compound; space group; theory; calculated band gap [eV]
Mg2CdPuO6; R3, rhombohedral; r2SCAN+U; 1.3
K7O2Br3; I4/mmm, tetragonal; HSE06; 2.2
TlSbB2O6; Cc; HSE06; 4.6
KRu(PO4)2; P-1, triclinic; HSE06; 2.2